Computed values

According to DFT-PBE, CoSi2V (space group Pmmm) has a D(E) averaged from about 0.2 eV below to about 0.2 eV above E_F of 0.886 states/eV per atom, an average v_F of 2.097 10⁵ m/s, an arithmetic mean of the Voigt and Reuss shear moduli of 33.20 GPa and a Young's modulus (Voigt–Reuss–Hill average) of 94.06 GPa.
At the AM05 level, GeOsV6 (space group Pm-3) shows a D(E) averaged from about 0.2 eV below to about 0.2 eV above E_F of 0.822 states/eV per atom.